[HISS] La₃CuZrS₇ (P6₃, #173), (10-10)-plane biaxial strain: +2.4%: average electron effective mass = 0.86 mₑ
[PBEsol] LaGeO₂Br (I4mm, #107): average electron effective mass = 0.57 mₑ
[r²SCAN] BaSn₂O₅ (C2/m, #12): average electron effective mass = 0.30 mₑ
[PBEsol] SnC (P63mc), -0.8% uniaxial strain along [11-20]: average electron effective mass = 0.09 mₑ
[mBEEF] ZnS (Cmcm, #63): average electron effective mass = 0.54 mₑ; vs lab value: ZnS (phase not stated): electron mass 0.28 m_e (300 K)
[r²SCAN] Mg2Zn3S4Se (Imm2): average electron effective mass = 0.21 mₑ
[rev-vdW-DF2] BiBr3 (P21/c), +1% uniaxial strain along [010], other dimensions held: average electron effective mass = 0.61 mₑ
[r2SCAN+D3(BJ)] 1T-HfSe₂ (P-3m1, #164), uniaxial [1-100] strain of +3%: average electron effective mass = 0.48 mₑ
[mBJ] Na₂TlNbO₄ (I-42m, #121), (110)-plane biaxial strain: +2%: average electron effective mass = 0.84 mₑ
[r²SCAN] CsCuF6 (R-3), +1.5% biaxial strain in the (10-10) plane (remark: doubtful): average electron effective mass = 3.74 mₑ
[BLYP+D3(BJ)] ordered MgS₀.₂₅Se₀.₇₅ (Pmm2, #25): average electron effective mass = 0.22 mₑ
[r2SCAN+D3(BJ)] C₇H₈N₄Te (P2₁, #4), under 3 GPa (remark: doubtful: the cell isn't fully relaxed): average electron effective mass = 2.77 mₑ
[rVV10] C₁₆H₁₀ZnN₄O₂ (P-1, #2) (remark: doubtful): average electron effective mass = 4.25 mₑ
[r²SCAN] CsRbTeSe (P3m1): average electron effective mass = 0.34 mₑ
[PBEsol] Ag2Mo2O7 (P-1), -2% biaxial strain in the (100) plane (remark: doubtful): average electron effective mass = 2.36 mₑ
[LDA] SrHfSn₂O₆ (F-43m, #216) (remark: doubtful): average electron effective mass = 0.36 mₑ